Within r2SCAN+rVV10, the etch step (*O)2(*SiCl)SiCl + HCl(g) → (*O)(*SiCl)SiCl2 + *OH (HCl breaking the Si-O back bond; O inserted in two of its back bonds) on Si(100)-(2×1), with one Cl on each dimer atom (1.18 nm² cell) is found to have a change in outward dipole moment per cell from the initial surface to the adsorbed products of 0.13 e Å. Within r2SCAN+rVV10, the etch step (*N)3Si(NH2) + HF(g) + NH3(g) → (*N)3SiF + NH3(g) + NH3(g) (HF replacing NH2, with NH3 as the proton's relay) on β-Si3N4(10-10) with 4.5 NH2 and 4.5 NH per nm² (1.32 nm² cell) is found to have a change in outward dipole moment per cell after the reaction step and removal of any gaseous product, relative to the surface before the step of -0.10 e Å. Within r2SCAN+rVV10, the etch step *AlF + *NH + HF(g) + H2O(g) → *AlF-F + *NH-H + H2O(g) (HF splitting its H-F bond over AlF and NH, with H2O as the proton's relay) on AlN(10-10) surface passivated with one fluorine atom on every top-layer aluminum and one hydrogen atom on every top-layer nitrogen (lateral cell size: 0.93 nm²) is found to have a change in outward dipole moment per cell after the reaction step and removal of any gaseous product, relative to the surface before the step of -0.12 e Å. Within r2SCAN+rVV10, the etch step (*O)2SiF2 + H2O(g) → (*O)SiF2(OH) + *OH (H2O breaking the Si-O back bond) on amorphous SiO2 with 4.1 × 10¹⁴ F atoms/cm² (central Si with r(Si–F) = 1.56, 1.58 Å and r(Si–O) = 1.60, 1.61 Å before reaction, scissile bond 1.61 Å, A_cell = 1.45 nm²) (remark: one patch of a glass that a learned potential made; one site of one small amorphous model; the surface is metastable, as it has a lower form) is found to have a μ_⊥(TS) − μ_⊥(initial surface) per cell, positive toward the vacuum of 0.10 e Å and a change in outward dipole moment per cell from the initial surface to the adsorbed products of 0.03 e Å. Within r2SCAN+rVV10, the reaction Br* + H* → HBr(g) (recombinative desorption) at the two atoms of one dimer (Ge-Br and Ge-H) on otherwise Cl-passivated Si(001)-(2 × 1) surface (computational cell spanning 2.36 nm^2) is found to have a change in the slab's outward dipole per supercell on going from the initial surface to the saddle point of 0.27 e Å, a Hirshfeld charge on the reacting H atom in the transition state of 0.07 e, a Hirshfeld charge on the reacting Br atom in the transition state of 0.11 e and a change in outward dipole moment per cell from the pre-reaction to the post-reaction surface (any gaseous product removed) of 0.06 e Å. The reaction H2O(g) + CH3* → OH* + CH4(g) (exchange with a surface group; the molecule's H atom bonds to the surface group's C atom, and the rest of the molecule stays on the surface) at a surface Ga atom on otherwise clean GaN(11-20) (a neighbouring N bears H, 1.14 nm² cell) was studied in r2SCAN+rVV10, where its change in outward dipole moment per cell from the pre-reaction to the post-reaction surface (any gaseous product removed) equals -0.23 e Å. The reaction PH2C(CH3)3(g) → PHC(CH3)3* + H* (dissociative adsorption; PHC(CH3)3 goes to the In atom and H to the P atom) at two bonded surface atoms (bare In and bare P) on clean InP(110) (1.47 nm² cell) was studied in r2SCAN+rVV10, where its change in the slab's outward dipole per supercell on going from the initial surface to the saddle point equals 0.37 e Å, its Hirshfeld charge on the reacting In atom in the transition state equals 0.22 e, its Hirshfeld charge on the reacting H atom in the transition state equals -0.02 e and its change in the cell's outward dipole (with the products adsorbed, from the surface before the step) equals 0.13 e Å. Within r2SCAN+rVV10, the reaction Al (adatom) + Sb (top layer) → Al (top layer) + Sb (adatom) (incorporation of an adatom) on clean Si(001)-2×1, with its top layer of Sb (2.36 nm² cell) is found to have a change in the cell's outward dipole (with Al in the top layer, and the Sb atom that it displaced as an adatom nearby, from the slab with Al as an adatom) of -0.04 e Å. Within r2SCAN+rVV10, the etch step (*Ge)2GeF2 + F2(g) → (*Ge)GeF3 + *GeF (F2 breaking the Ge-Ge back bond; once the site has reacted with 1 HF) on Ge(100)-(2×1), with one H on each dimer atom (1.28 nm² cell) is found to have a change in outward dipole moment per cell after the reaction step and removal of any gaseous product, relative to the surface before the step of -0.20 e Å. Within r2SCAN+rVV10, the etch step CHF3(g) → CF2 (near the surface, with no covalent bond to it) + F (on 1 Sn) + H (on 1 O) (CHF3 breaking its C-F bond) on bare rutile SnO2(110) slab (lateral cell size: 1.29 nm²) (remark: sensitive to the slab's thickness; the product is barely a minimum) is found to have a change in outward dipole moment per cell from the initial surface to the adsorbed products of 0.24 e Å. Within r2SCAN+rVV10, a neutral Sb atom on Si's site in H-covered Si(001)-2×1, strained by −1.5% in its plane (2.29 nm² cell) (remark: a state is metallic, and so sensitive to the k-mesh) is found to have a change in the cell's outward dipole (with Sb in the top atomic layer, from the slab with Sb in the ninth atomic layer) of 0.71 e Å, a change in the cell's outward dipole (with Sb in the third atomic layer (between the dimer rows), from the slab with Sb in the ninth atomic layer) of 0.44 e Å, a change in the cell's outward dipole (with Sb in the third atomic layer (under a dimer row), from the slab with Sb in the ninth atomic layer) of 0.44 e Å, a change in the cell's outward dipole (with Sb in the fourth atomic layer (between the dimer rows), from the slab with Sb in the ninth atomic layer) of 0.43 e Å, a change in the cell's outward dipole (with Sb in the fourth atomic layer (under a dimer row), from the slab with Sb in the ninth atomic layer) of 0.40 e Å and a change in the cell's outward dipole (with Sb in the sixth atomic layer, from the slab with Sb in the ninth atomic layer) of 0.23 e Å.